Sr₂InReO₆ (P2₁/c), (010) face, 11.5 Å slab by BLYP -> E_vac − E_VBM 3.3 eV